Calculated properties

Formula & Space group & Theory & Result \\
\hline
GePd$_{5}$Sc & P4/mmm & r2SCAN meta-GGA & nearest neighbours (Pd–Ge) 2.49 Å; nearest neighbours (Sc–Pd) 2.81 Å \\
C2H8N2 & P21/c & r2SCAN+rVV10 & nearest neighbours (H–N) 1.02 Å; nearest neighbours (C–H) 1.10 Å \\
CuGaZn$_{5}$ & C2/c & r2SCAN meta-GGA & nearest neighbours (Cu–Zn) 2.48 Å; nearest neighbours (Zn–Zn) 2.53 Å; nearest neighbours (Ga–Ga) 2.64 Å \\
Zr6AlSn & P4/mmm & r2SCAN meta-GGA & nearest neighbours (Zr–Al) 3.08 Å; nearest neighbours (Zr–Zr) 3.08 Å; nearest neighbours (Zr–Sn) 3.09 Å \\
Ba$_{2}$InPd$_{4}$Sn & P$\bar{3}$m1 & r2SCAN meta-GGA & nearest neighbours (Pd–In) 2.72 Å; nearest neighbours (Pd–Sn) 2.73 Å; nearest neighbours (Ba–Pd) 3.21 Å \\
PPdSn & P2$_{1}$/c & r2SCAN meta-GGA & nearest neighbours (Pd–P) 2.41 Å; nearest neighbours (Sn–P) 2.58 Å \\
Sr3Hf2VO9 & C2/m & r2SCAN+U & nearest neighbours (V–O) 1.85 Å; nearest neighbours (Hf–O) 2.04 Å; nearest neighbours (Sr–O) 2.68 Å \\
Cs$_{2}$InO$_{12}$Pu$_{3}$ & C2/m & r2SCAN+U & nearest neighbours (Pu–O) 1.88 Å; nearest neighbours (In–O) 2.13 Å; nearest neighbours (Cs–O) 3.34 Å \\
Au$_{2}$Co$_{4}$Si$_{7}$ & C2/m & r2SCAN meta-GGA & nearest neighbours (Co–Si) 2.23 Å; nearest neighbours (Co–Au) 2.60 Å \\
KHgPaCl6 & P-31c & r2SCAN+rVV10 & nearest neighbours (Pa–Cl) 2.56 Å; nearest neighbours (K–Cl) 3.20 Å; nearest neighbours (Hg–Cl) 3.38 Å \\
Cu$_{7}$Pt$_{4}$Rh & P$\bar{3}$m1 & r2SCAN meta-GGA & nearest neighbours (Cu–Cu) 2.49 Å; nearest neighbours (Rh–Cu) 2.60 Å; nearest neighbours (Pt–Cu) 2.65 Å \\
BaO$_{16}$Ti$_{8}$ & C2/c & r2SCAN+U & nearest neighbours (Ti–O) 1.84 Å; nearest neighbours (Ba–O) 2.95 Å \\